Al-doped 180° (110) domain wall (Al on the Hf site) in the polar orthorhombic Pca2_1 phase of Hf₀.₅Zr₀.₅O₂, with the tetragonal pattern reversed and the polar layers in register, cations ordered in planes that alternate along c, charge -1, defect at (0.5, 0.5, 0) of the non-polar parent's cell, one defect per 74 Å² of wall
functional: r2SCAN on r2SCAN+rVV10 geometries
remark: not checked against measurements; uncorrected for its images' field, which can attract the wall
binding energy to the wall (positive if they attract): 0.127 eV
size of its energy difference between the two domains: 0.001 eV

O-site vacancy at the (010)-plane 180° domain wall in Pca2₁ orthorhombic Hf₀.₅Zr₀.₅O₂, with the tetragonal pattern reversed and the polar layers in register, which is locally Pbca, cations ordered in planes that alternate along c, charge +1, defect at (0.25, 0.75, 0.25) of the non-polar parent's cell, 3-fold O site, one defect per 53 Å² of wall
functional: HSE06 on r2SCAN+rVV10 geometries
remark: not checked against measurements; an electronic state is unsure; uncorrected for its images' field, which can attract the wall
binding energy to the wall (positive if they attract): 0.001 eV
size of its energy difference between the two domains: 0.001 eV

Ti-doped 180° (100) domain wall (Ti on the Hf site) in the polar orthorhombic Pca2_1 phase of HfO₂, tetragonal mode in phase across the wall, in-register polar layers, 0 charge state, defect position (0, 0, 0) in nonpolar parent cell units, one defect every 51 Å² of wall
functional: r2SCAN on r2SCAN+rVV10 geometries
remark: not checked against measurements; the fixed cell favours places midway through a step
binding energy to the wall (positive if they attract): 0.111 eV

F-doped 180° (010) domain wall (F on the O site) in the polar orthorhombic Pca2_1 phase of HfO₂, opposite tetragonal distortion in the two domains, polar layers in registry, Pbca at the wall, q = +1, defect at (0.25, 0.75, 0.25) in the paraelectric parent cell, 3-fold O site, areal defect density 1/(53 Å²)
functional: LDA on r2SCAN+rVV10 geometries
remark: not checked against measurements; uncorrected for its images' field, which can attract the wall
binding energy to the wall (positive if they attract): 0.001 eV
size of its energy difference between the two domains: 0.000 eV

substitutional Mg on the Ga site at the 180° domain wall lying in the (101̄0) plane of wurtzite GaN, zigzag IDB*, defect charge -1 e, 1 defect/197 Å² of domain wall
functional: r2SCAN+rVV10
remark: not checked against measurements; uncorrected for its images' field, which can attract the wall
binding energy to the wall (positive if they attract): 0.101 eV
size of its energy difference between the two domains: 0.000 eV

Si substituting for Al paired with C substituting for N at the 180° domain wall on (112̄0) in wurtzite AlN, inversion boundary with armchair geometry, one defect of charge 0 per 107 Å² of boundary, on sites (0.333, 0.667, 0) and (-0.333, 0.333, 0) of the nonpolar prototype cell
functional: r2SCAN on r2SCAN+rVV10 geometries
remark: not checked against measurements
binding energy to the wall (positive if they attract): 0.039 eV
size of its energy difference between the two domains: 0.000 eV

wurtzite AlN with a pair of Sc atoms on Al sites at the 180° domain wall on (213̄0), kinked IDB*, kink spacing 2½ cells, migrating by kink motion, charge state 0, defect at fractional coordinates (0.333, 0.667, 0) and (-0.667, 0.667, 0) of the nonpolar parent cell, one defect per 82 Å² of wall
functional: r2SCAN on r2SCAN+rVV10 geometries
remark: not checked against measurements
binding energy to the wall (positive if they attract): 0.063 eV
size of its energy difference between the two domains: 0.000 eV

nitrogen vacancy located in the (101̄0) 180° domain wall of wurtzite-structure AlN, zigzag IDB*, defect charge +3 e, 1 defect/185 Å² of domain wall
functional: PBEsol on r2SCAN+rVV10 geometries
remark: not checked against measurements; uncorrected for its images' field, which can attract the wall
binding energy to the wall (positive if they attract): 0.504 eV
size of its energy difference between the two domains: 0.000 eV